{"formula": "ionization of C2H7O7P2⁻ to its conjugate base C2H6O7P2²⁻ and H⁺ in aqueous solution", "case": "ligand, in any protonation state: 1-hydroxyethane-1,1-diphosphonate", "xc": "ωB97M-V/SMD//B3LYP-D4 with 12 explicit outer waters plus a DLPNO-CCSD(T) correction found without them", "remark": "the method's mean absolute error on like measurements is 1.0 log units", "acidity constant pK_a at 25 °C": 0.8}
{"formula": "aqueous cleavage of the Si-Sb bond of SiH2(OH)-SbH2 (a cluster model of antimony-doped silicon) by OH⁻", "case": "microsolvated by 3 extra waters, 1 mol/L etchant, associative route", "xc": "r²SCAN-D4/SMD//B3LYP-D4", "remark": "this method missed its lab check; in ωB97M-V/SMD it lies below a neighboring minimum, so is no barrier from that side", "G(TS2) − G(separated reactants) for the Si–Sb bond-breaking step at 25 °C [kJ/mol]": 3.8}
{"formula": "the gas-phase ligand exchange TaF5 + Al(N(CH3)2)3 → Ta(N(CH3)2)F4 + Al(N(CH3)2)2F", "xc": "ωB97M-V//ωB97X-D3(BJ)", "remark": "not checked against measurements", "reaction enthalpy ΔHr (298 K) [kJ/mol]": -52.8, "reaction Gibbs energy ΔrG at 100 °C and 1 bar [kJ/mol]": -65.5, "reaction Gibbs energy ΔrG at 200 °C and 1 bar [kJ/mol]": -68.6, "reaction Gibbs energy ΔrG at 300 °C and 1 bar [kJ/mol]": -71.7, "reaction Gibbs energy ΔrG at 400 °C and 1 bar [kJ/mol]": -74.8}
{"formula": "5-layer stack of MoS2 in AbA BcB CbC BaB AcA stacking", "case": "site letters run upward through the stack, cations lowercase and anions uppercase", "xc": "rev-vdW-DF2 with spin-orbit coupling", "remark": "not checked against measurements", "conduction band minimum at 0.53 of the way along Γ–K relative to the top vacuum level [eV]": -4.711, "layer-resolved CBM weight (layer 1, numbered bottom to top) [%]": 24, "layer-resolved CBM weight (layer 2, numbered bottom to top) [%]": 39, "layer-resolved CBM weight (layer 3, numbered bottom to top) [%]": 28, "layer-resolved CBM weight (layer 4, numbered bottom to top) [%]": 8, "layer-resolved CBM weight (layer 5, numbered bottom to top) [%]": 1}
{"formula": "amorphous HfO2 with 6.7×10¹⁴ OH/cm²", "case": "reaction [C5H7O2]* + Ru(EtCp)2 → EtCp* + [C5H7O2]Ru(EtCp)* (Ru(EtCp)2 = bis(ethylcyclopentadienyl)ruthenium) at a full inhibitor layer of acetylacetone (enol) (bound by Hacac + OH* → C5H7O2* + H2O; 3.3 per nm²), supercell area of 1.19 nm²", "xc": "HSE06-D3(BJ)//r²SCAN+rVV10", "remark": "not checked against measurements; crowded by its periodic images; from a constrained structure, not a true saddle; one patch of a glass that a learned potential made", "Ea from the adsorbed state [eV]": 4.85}
{"formula": "D0a Cu3Al", "case": "a < b setting", "xc": "DFT-PBEsol", "a-axis lattice constant [Å]": 4.175, "unit-cell edge length b [Å]": 5.1232, "lattice parameter c [Å]": 4.4688}
{"formula": "silicon-I", "case": "boron at an interstitial site (B_i), in the lowest-energy configuration along its migration path", "xc": "DFT-HSE06", "remark": "a rival form or path lies close; the same calculation in r2SCAN missed its lab check", "lowest eigenvalue of the elastic dipole tensor in charge state +1, with the Fermi level at the VBM (positive for lattice expansion) [eV]": -3.8, "elastic dipole tensor, middle principal component, q = +1, EF at VBM, positive if the defect expands the lattice [eV]": -1.1, "maximum eigenvalue of the elastic dipole tensor Pij for q = +1 and EF = E_VBM (positive = expansive) [eV]": -1.1}
{"formula": "non-crystalline In–Ga–Zn oxide with [In]:[Ga]:[Zn] = 1:3:6", "case": "O atom (bonded to 1 In and 3 Zn; 2.52 Å from the defect) at interstitial H (charge -1; as a hydroxyl; nearest metals Zn at 2.4 Å, Zn at 2.4 Å, In at 2.6 Å, Zn at 2.7 Å and Zn at 2.7 Å)", "xc": "LAK on r²SCAN geometries", "remark": "such values missed their lab check; a learned potential made the glass; metals trap two of the electrons, and in HSE06 such forms are almost never as stable as charge +1", "¹⁷O quadrupole coupling constant (C_Q) [MHz]": 1.17}
{"formula": "clean Cu(111) surface versus an a-SiO2 surface with 4.1 OH groups per nm²", "case": "initial uptake of tetraisopropoxohafnium after the inhibitor aniline (100 Pa; a layer with a one-molecule gap in each cell wherever it stays), 10 Pa precursor partial pressure", "xc": "transition-state theory on r²SCAN+rVV10 (no better than guessing on published processes)", "remark": "this method missed its lab check on sticking probabilities; first steps on ideal surfaces, not a film's selectivity; one patch of a glass that a learned potential made; the slab has a lower form; this approach missed its lab check on selectivity; uptake on Cu(111) is rough", "log10 of the ratio of the uptake rate on Cu(111) to that on SiO2 at 150 °C": -16.6, "log10 of the ratio of the uptake rate on Cu(111) to that on SiO2 at 250 °C": -15.0, "log10 of the ratio of the uptake rate on Cu(111) to that on SiO2 at 350 °C": -0.1}
{"formula": "tungsten", "sg": "Im-3m, No. 229", "case": "silicon at a substitutional site (Si_W)", "xc": "RPBE", "remark": "the same calculation in PBEsol missed its lab check", "relaxation volume ΔV_rel [Å³]": -3.2, "slope of the defect formation energy versus biaxial strain in the (110) plane (tensile positive) [meV/%]": 68, "strain derivative of the defect formation energy under uniaxial tension along [100] [meV/%]": 26}
{"formula": "β-Si3N4", "sg": "P63/m", "case": "interstitial Pt, net spin 1 μB at charge -1 and 0 μB at charge -2", "xc": "DFT-HSE06", "remark": "one charge is never the lowest (negative U); such values missed their lab check", "PL band width W(0 K) for electron capture by the -1 state [eV]": 0.60, "emission FWHM at 0 K for hole capture in charge state -2 [eV]": 0.58}
{"formula": "zinc-blende GaAs", "sg": "F-43m", "case": "interstitial W, neutral, 1e20 defects/cm³", "xc": "PBEsol (partly with r²SCAN force constants) + T-matrix and Boltzmann transport", "remark": "the same calculation in r2SCAN missed its lab check; from a small supercell, whose images affect the defect strongly; the force constants are rough", "κph at 300 K for a 20 nm phonon-boundary scattering length [W/(m·K)]": 3.97, "κph at 300 K for a 100 nm phonon-boundary scattering length [W/(m·K)]": 6.49, "κph at 300 K for a 1000 nm phonon-boundary scattering length [W/(m·K)]": 9.94}